Computed values

At the r²SCAN on PBEsol geometries level, Ir-site Ti impurity at the 60° dislocation (b = 1/2⟨110⟩) in iridium [Fm$\bar{3}$m, #225] (b = 1/2⟨110⟩, ξ ∥ ⟨110⟩, (111) glide plane, defect repeated periodically every 8.1 Å along the line) (remark: this method missed its lab check in other metals) shows a dislocation binding energy E$_{b}$ (E$_{b}$ > 0 means attraction) of 0.41 eV.
According to HSE06 + Boltzmann transport with a constant relaxation time, Cu$_{2}$As [P4/nmm, #129] (r2SCAN-relaxed structure) (remark: the same calculation in r2SCAN missed its lab check on Hall coefficients for a constant mean free path) has an ordinary R$_{H}$ (B ∥ a, B → 0, 295 K) of 0.380 ×10⁻¹⁰ m³/C, an ordinary Hall resistivity per unit field ρ$_{H}$/B at 295 K for weak B along c (negative for electron-like conduction) of 1.26 ×10⁻¹⁰ m³/C and a direction-averaged initial slope dρ_H/dB of the ordinary Hall resistivity at 295 K (negative if electron-like) of 0.675 ×10⁻¹⁰ m³/C.
According to r²SCAN+rVV10, HCOOH adsorbate on the (101) surface of α-cristobalite SiO$_{2}$ with a single silanol coverage of 4.9 per nm² (associative (non-dissociative) adsorption at 0.61 nm⁻²) has a shortest O-H···O hydrogen bond length, from the adsorbate's H to the acceptor of 1.63 Å, a largest-magnitude change in C-O bond length on adsorption (signed) of -0.041 Å, a largest-magnitude change in O-H bond length on adsorption (signed) of 0.032 Å and a largest-magnitude change in C-H bond length on adsorption (signed) of -0.001 Å.
According to HSE06 on r²SCAN geometries, an O atom (neighbours Ga at 1.86 Å (which has 4 O), In at 2.15 Å (5 O), In at 2.30 Å (5 O), In at 2.30 Å (4 O); 3.57 Å from the defect) at an O vacancy holding one H (charge 0; as H on metal; the missing O was bonded to 1 In, 1 Ga and 1 Zn; nearest metals Zn at 1.7 Å, Ga at 1.9 Å, In at 2.8 Å, Ga at 3.2 Å and Zn at 3.7 Å) in low-density non-crystalline InGaZnO$_{4}$ (mass density 4.75 g/cm³) (remark: a learned potential made the glass; it may ionize in a larger cell; this form is never the stable one in HSE06) has a s contribution to the local spin moment in the PAW sphere of 0.009 electrons and a p contribution to the atom's net spin in its projector augmented-wave (PAW) sphere of 0.036 electrons.